{"formula": "Ca2TiSnO6", "sg": "Fm-3m", "xc": "DFT-r2SCAN", "remark": "doubtful", "average electron effective mass [m_e]": 2.29}
{"formula": "B2 SrS", "case": "at 4.5 GPa", "xc": "AM05", "average electron effective mass [m_e]": 0.31}
{"formula": "RbMgNaTe2", "sg": "#119", "xc": "WC", "average electron effective mass [m_e]": 0.20}
{"formula": "C10H14MgN4O8", "sg": "P-1", "case": "at 3 GPa", "xc": "r2SCAN+D3(BJ)", "remark": "doubtful", "average electron effective mass [m_e]": 2.24}
{"formula": "Ag2SnTiTe4", "sg": "#42", "xc": "DFT-HSE06", "average electron effective mass [m_e]": 1.10}
{"formula": "HfAl2F8", "sg": "#12", "xc": "DFT-HSE06", "remark": "doubtful", "average electron effective mass [m_e]": 5.84}
{"formula": "C4H9Cl2F3O3PSeSb", "sg": "P21/c", "xc": "optB88-vdW", "remark": "doubtful", "average electron effective mass [m_e]": 2.36}
{"formula": "C4H11NO2Te", "sg": "Pmn21", "xc": "rVV10", "average electron effective mass [m_e]": 0.86}
{"formula": "BaP2O4H4", "sg": "#68", "xc": "BLYP+D3(BJ)", "remark": "doubtful: it relaxed to a cell whose proportions differ from the given one's by over 8%", "average electron effective mass [m_e]": 0.58}
{"formula": "NaBiSTe", "sg": "#160", "xc": "DFT-r2SCAN", "average electron effective mass [m_e]": 0.20}
{"formula": "calcite-type InBO3", "sg": "#167", "xc": "DFT-r2SCAN", "average electron effective mass [m_e]": 0.44}
{"formula": "C2N4O4Se3", "sg": "#15", "xc": "r2SCAN+D3(BJ)", "average electron effective mass [m_e]": 2.10}